DFT results

Li-La-Ni compound LiLaNi (space group Pnma), (010)-oriented surface, without spin polarization by r2SCAN meta-GGA => surface energy γ 0.67 J/m2
ScAl3N4 (space group Cm), (11-1) surface by r2SCAN meta-GGA => surface energy γ 1.91 J/m2